{"compound": "hexagonal La2O3", "space_group": "P-3m1", "system": "N on O's site next to Zr on La's site, charge +1, spin 1/2, on the O site with 6 La at a mean 2.73 Å, about C1 symmetry", "method": "DD-PBE0 on HSE06 geometries", "remark": "this charge is never the stable one", "net spin magnetization summed over all La sites [electrons]": 0.05, "net spin magnetization summed over all N sites [electrons]": 0.85, "net spin magnetization summed over all O sites [electrons]": 0.11, "net spin magnetization summed over all Zr sites [electrons]": -0.01}